[DFT (LDA)] Y4AgIn [P4/mmm], (110) surface, 10.0 Å film: calculated bandgap energy = 0.00 eV
[DFT (PBEsol)] β-Cr2N [P-31m]: calculated bandgap energy = 0.00 eV; vs experiment: band gap = 0 eV (metallic, no gap)
[DFT (PBEsol)] Ti6C2N [P42/mnm], (100) surface, 7.4 Å film: calculated bandgap energy = 0.00 eV
[optB88-vdW] MgNb₂Rh₃ [P4/mmm], (101) surface, film 11.2 angstroms in thickness: calculated bandgap energy = 0.00 eV
[DFT (LDA)] HfCoNiZn [F4̄3m]: calculated bandgap energy = 0.00 eV
[HSE12s] Ta2VO6 [P-31m], (11-20) surface, 5.2 Å film: calculated bandgap energy = 0.97 eV
[SOGGA] Pd4Ni5 [I4/mmm]: calculated bandgap energy = 0.00 eV
[vdW-DF] Nb₂MoSi₂ [P4/mbm]: calculated bandgap energy = 0.00 eV
[hybrid DFT (HSE06)] La6In2Al [P-62m], (10-10) surface, 7.3 Å film: calculated bandgap energy = 0.00 eV
[DFT (r2SCAN)] Zr2Pt2GaSb [I-42d], (110) surface, 8.8 Å film: calculated bandgap energy = 0.00 eV
[hybrid DFT (HSE06)] Mg₅SSe₄ [Immm], (010) surface, film 10.8 angstroms in thickness: calculated bandgap energy = 2.90 eV
[DFT (PBEsol)] Ni₈Te [I4/mmm], (001) surface, film 5.4 angstroms in thickness: calculated bandgap energy = 0.00 eV
[vdW-DF2] In₄AlAsSb₄ [Imm2], (100) surface, film 9.0 angstroms in thickness: calculated bandgap energy = 0.51 eV
[hybrid DFT (HSE06)] MgScAu₂ [Fm3̄m], (110) surface, film 9.3 angstroms in thickness: calculated bandgap energy = 0.00 eV
[DFT (LDA)] In₂AlN₂P [Imm2], (010) surface, film 7.5 angstroms in thickness: calculated bandgap energy = 0.00 eV
[hybrid DFT (HSE06)] Hg2NbF6 [P-31m], (10-10) surface, 17.3 Å film: calculated bandgap energy = 0.00 eV
[HSE03] InGa3N2As2 [P3m1], (11-20) surface, 5.4 Å film: calculated bandgap energy = 1.12 eV
[hybrid DFT (HSE06)] ScZr₈ [I4/mmm], (001) surface, film 8.8 angstroms in thickness: calculated bandgap energy = 0.00 eV
[hybrid DFT (HSE06)] In₂CuAu₃Sn₃ [P3m1]: calculated bandgap energy = 0.00 eV
[HSE06+D3(BJ)] In₂Sb₄Se₄Te₅ [Cm], atomically thin sheet, 1L nanosheet: calculated bandgap energy = 0.77 eV
[hybrid DFT (HSE06)] Ir₃Zn₂ [R3̄m], (101̄1) surface, film 9.4 angstroms in thickness: calculated bandgap energy = 0.00 eV
[DFT (r2SCAN)] Pb₅S₃Te₂ [R3̄m], (010) surface, film 6.5 angstroms in thickness (remark: doubtful: the gap is so narrow that the bands may be crossed or inverted): calculated bandgap energy = 0.04 eV
[hybrid DFT (HSE06)] Zr₃Pt₃ZnAl₂, thin (010)-oriented layer, ~12 Å thick ({10-10} of the parent hexagonal lattice), outermost Pt replaced by Pd: calculated bandgap energy = 0.00 eV
[hybrid DFT (HSE06)] MgFe4Sn6 [I-42m]: calculated bandgap energy = 0.00 eV